Computed values

formula	system	theory	remark	Al 2p3/2 binding energy (referenced to the vacuum level of the adsorbate-free surface, calibrated to one measured line) [eV]
amorphous Al2O3 with 7.2 F atoms/nm²	surface Al atom (bonded to F and 3 O, and to C of the adsorbate; 1.4 Å below the adsorbate-free surface's top heavy atom) beside intact adsorbed AlMe3, areal coverage of 0.90 per square nanometer	r2SCAN ΔSCF on r2SCAN+rVV10 geometries	its lab check passed, but had no case like this; one small patch, and a learned potential made the glass; the surface is metastable, as it has a lower form; partly dissociated, with a bond stretched by over 18%; its calibration, in a metal, may not carry over; at best metastable, as a reacted form is lower; a bond of the surface opens	81.12